Computed values

Crystal  Space group  Case  Theory  Longitudinal elastic constant c_l (input to AMSET) [GPa]
Mg5SeS4  I4/mmm  -  strained cells' stresses (r2SCAN)  149
MgHg2Te3  Cc, monoclinic  -  strained cells' stresses (r2SCAN+rVV10)  59
La2S3  Pnma  -  strained cells' stresses (r2SCAN+rVV10)  126
Ag2Ga2TeSe3  C2  -  strained cells' stresses (r2SCAN+rVV10)  77
Al2TeSe4  I4/m, tetragonal  -  strained cells' stresses (r2SCAN+rVV10)  60
RbAgO2  Cmcm, orthorhombic  temperature: 300, carriers: electrons, doping: 19  DFT (r2SCAN)  49
GeSi7  P-43m  -  strained cells' stresses (r2SCAN+rVV10)  185
Rb2HgSnTe4  I-42m, tetragonal  -  strained cells' stresses (r2SCAN)  30
Ag2PdO2  Immm, orthorhombic  -  strained cells' stresses (r2SCAN)  133
CdZn4Se5  I-4m2, tetragonal  -  strained cells' stresses (r2SCAN)  97
Tl2Cu2SnS4  Ibam, orthorhombic  -  strained cells' stresses (r2SCAN)  55
LiNO3  R-3c  -  strained cells' stresses (r2SCAN+rVV10)  97
Mg2Zn3SeS4  I-4m2  -  strained cells' stresses (r2SCAN)  103
Zn4TeS3  Pmn2_1, orthorhombic  -  strained cells' stresses (r2SCAN+rVV10)  114
AgZnGaTe3  C222_1, orthorhombic  temperature: 600, bands: hse06, carriers: holes, doping: 19  strained cells' stresses (r2SCAN+rVV10)  77
NaCuSe2  Pnnm, orthorhombic  temperature: 600, bands: hse06, carriers: holes, doping: 19  strained cells' stresses (r2SCAN+rVV10)  55